Computed values

## Mg2MnTe3 (Cc), absolute temperature 300 K
r2SCAN+rVV10 results
frequency below which heat is carried in 100 nm grains (50%): 42 cm-1
frequency below which heat is carried in 100 nm grains (90%): 81 cm-1

## CsTmSiS4 (P212121), absolute temperature 300 K
r2SCAN+rVV10 results
frequency below which heat is carried in 100 nm grains (50%): 45 cm-1
frequency below which heat is carried in 100 nm grains (90%): 151 cm-1

## Cd2SnGeP4 (I-4), absolute temperature 300 K
DFT-r2SCAN results
frequency below which heat is carried in 100 nm grains (50%): 53 cm-1
frequency below which heat is carried in 100 nm grains (90%): 116 cm-1

## calcite-type scandium borate, absolute temperature 600 K
DFT-r2SCAN results
frequency below which heat is carried in 100 nm grains (50%): 150 cm-1
frequency below which heat is carried in 100 nm grains (90%): 318 cm-1

## Cu2NiSiO5 (C2/m), absolute temperature 600 K
r2SCAN+U results
frequency below which heat is carried in 100 nm grains (50%): 67 cm-1
frequency below which heat is carried in 100 nm grains (90%): 257 cm-1

## ZnAlPSe (R3m), absolute temperature 600 K
DFT-r2SCAN results
frequency below which heat is carried in 100 nm grains (50%): 85 cm-1
frequency below which heat is carried in 100 nm grains (90%): 225 cm-1

## BaAl(BO3)F2 (BABF) (P63/m), absolute temperature 300 K
DFT-r2SCAN results
frequency below which heat is carried in 100 nm grains (50%): 84 cm-1
frequency below which heat is carried in 100 nm grains (90%): 420 cm-1

## LaAg2O4 (C2/c), at 600 K
DFT-r2SCAN results
frequency below which heat is carried in 100 nm grains (50%): 67 cm-1
frequency below which heat is carried in 100 nm grains (90%): 155 cm-1